Li6SnGeSb6Te14 (space group R3, rhombohedral), temperature: 600, bands: hse06, carriers: electrons, doping: 19 by AMSET without the carriers' screening of phonons (r²SCAN's bands fitted to HSE06's, with spin-orbit coupling) => thermoelectric power from AMSET for 10¹⁹ electrons/cm³ at 600 K -410 μV/K
(NO)(BF4) (space group Pnma) by r²SCAN+rVV10 => mass per unit volume 2.47 g cm⁻³, energy above the convex hull of competing phases -76 meV atom⁻¹, cohesive energy per atom 4.57 eV/atom; vs lab value: density 2.185 g/cm³ (orthorhombic)
TaFe6Ge6 (space group P6/mmm, hexagonal), double counting: fixed, bands: r2scan, kelvin: 600 by r²SCAN+DMFT at 600 K with a fixed double counting, paramagnetic, with an assumed rate for phonons => DMFT-calculated specific electrical resistance at 600 K 124 uOhm cm
ZnSi2Te (space group R3m) by G₀W₀@r²SCAN (with r²SCAN's spin-orbit coupling added) => calculated G0W0+SOC direct band gap 1.70 eV, calculated energy difference between the lowest direct and fundamental quasiparticle gaps (G₀W₀ including spin–orbit coupling) 0.64 eV
HfIr6InB (space group F-43m, cubic), gap: HSE06 by PBEsol, with independent particles => layer thickness d (OD = 3, λ = 193 nm) 50 nm, 193 nm refractive index (RI) of the film 1.91, k_film(193 nm) 2.14
LiBaO (space group P4/nmm, tetragonal), (001) facet by DFT-r2SCAN => surface formation energy 0.37 J/m^2
TiV2 (space group P6/mmm, hexagonal) by DFT-r2SCAN => average volume per atom 14.7 Å^3/atom
Cs6Lu8O12(O2)3 (space group P-1), gap: HSE06, wavelength: 589, thickness: 500 by r²SCAN with independent particles and HSE06's gap => spread in the absorption edge across light polarizations 0.46 eV, α(589 nm) 0.00 per μm, maximum theoretical power conversion efficiency (PCE) of a solar absorber layer 500 nm thick 1.1 %, independent-particle electronic dielectric constant 3.44, νd 31.3
CuAuO3 (space group Cc, monoclinic) by DFT-r2SCAN => average volume per atom 11.5 Å^3/atom
Ga3Ir4As3Se6 (space group R-3, rhombohedral) by r²SCAN+rVV10 => B0 121 GPa
Mg6NbO8 (space group Cmmm, orthorhombic) by DFT-HSE06 => calculated Eg (direct) 1.95 eV
Mg4NiO5 (space group Immm, orthorhombic), temperature: 300 by Boltzmann equation in PET-OMat, on a structure that the potential relaxed and DFT didn't => direction-averaged lattice thermal conductivity at 300 K from the phonon BTE with a machine-learning interatomic potential 23.76 W/(m K), largest eigenvalue of the κl tensor at 300 K (MLIP + BTE) 29.43 W/(m K), lowest principal lattice thermal conductivity (LTC) at 300 K from a phonon BTE calculation with a machine learning potential (MLP) 20.06 W/(m K), ratio of maximum to minimum directional lattice thermal conductivity at 300 K from the Boltzmann transport equation with a machine learning interatomic potential 1.47, average isotopically pure lattice thermal conductivity at 300 K (BTE, machine-learning potential) 25.05 W/(m K), MLIP-predicted mean relative line width of the phonon modes at 300 K from the Peierls-Boltzmann equation 1.09 %
GeAsSe (space group P-3m1, trigonal) by r²SCAN+rVV10 => shear modulus 25 GPa, Young's modulus of elasticity 61 GPa
ScAl3O6 (space group R3, rhombohedral) by DFT-r2SCAN => magnetic moment per atom 0.00 μB/atom
Cu3Ta7O19 (space group P63/mcm, hexagonal) by r²SCAN+U => average volume per atom 11.4 Å^3/atom
Ti3PtN (space group Pm-3m, cubic) by DFT-r2SCAN => mass per unit volume 8.62 g cm⁻³, energy above the convex hull of competing phases 18 meV atom⁻¹, cohesive energy per atom 6.24 eV/atom, DOS at EF 0.45 per eV per atom
MgGa5O8 (space group P4332, cubic) by DFT-r2SCAN => minimum plasma frequency over polarization directions 2.91 eV, second-largest principal plasma energy ħω_p as a fraction of the largest 1, flat-surface absorptance averaged over the solar spectrum 60 %, daylight transmittance at a film thickness of 10 nm 95 %, Q_LSP (−ε′/ε″) at 633 nm 0.00, reflectance R at λ = 633 nm 1 %
Y2W3O12 (space group P42/ncm, tetragonal) by r²SCAN0 => enthalpy of formation -2.79 eV/atom; vs lab value: Y2W3O12 (Pbcn): formation enthalpy -4740 kJ/mol
Ta2Tc5Ge2 (space group I4/mmm, tetragonal) by DFT-r2SCAN => average volume per atom 14.9 Å^3/atom
2H-AlN by DFT-r2SCAN => κL along the highest-κ direction at 300 K (r2SCAN, BTE) 341.75 W/(m K)
NaHf4Al4C7 (space group P-3m1, trigonal) by DFT-r2SCAN => average volume per atom 12.4 Å^3/atom
BaP2O6 (space group P-31m) by DFT-r2SCAN => magnetic moment per atom 0.00 μB/atom
SbTe5 (space group P2/m, monoclinic), (102) facet by r²SCAN+rVV10 (remark: perhaps lowered by a distortion) => surface formation energy 0.34 J/m^2
Ca2Ge (space group Fm-3m, cubic), temperature: 300 by Boltzmann equation in PET-MAD, on a structure that the potential relaxed and DFT didn't => direction-averaged lattice thermal conductivity at 300 K from the phonon BTE with a machine-learning interatomic potential 5.61 W/(m K), largest eigenvalue of the κl tensor at 300 K (MLIP + BTE) 5.61 W/(m K), lowest principal lattice thermal conductivity (LTC) at 300 K from a phonon BTE calculation with a machine learning potential (MLP) 5.61 W/(m K), ratio of maximum to minimum directional lattice thermal conductivity at 300 K from the Boltzmann transport equation with a machine learning interatomic potential 1.00, average isotopically pure lattice thermal conductivity at 300 K (BTE, machine-learning potential) 5.78 W/(m K), MLIP-predicted mean relative line width of the phonon modes at 300 K from the Peierls-Boltzmann equation 1.94 %